Simulation summary

Formula, Symmetry, Case, Functional, Remark, Result
FrLi2AgS2, "C2/m, monoclinic", -, DFT-PBEsol, -, atomic volume 31.5 A^3/atom
Al2BP3, "Imm2, orthorhombic", "(100)-oriented surface, 7.2 Å thick film", DFT-r2SCAN, -, calculated Eg (direct) 1.182 eV
MgSc2InN, "P4/mmm, tetragonal", "neutral magnesium-on-scandium antisite defect, 30-site supercell, all Δμ = 0 relative to the elemental phases", DFT-HSE06, doubtful: it includes the strain energy of another functional's geometry, energy of formation 1.63 eV
NpSbSe, "P4/nmm, tetragonal", "neutral native antimony interstitial, 24-atom supercell", DFT-PBEsol, -, D(E) averaged from about 0.4 eV below to about 0.4 eV above EF 1.986 states/eV per atom; spin polarization around the Fermi energy 86.34 %; net spin magnetization integrated over the cell 29.36 μB; maximum atom-resolved spin moment 3.504 μB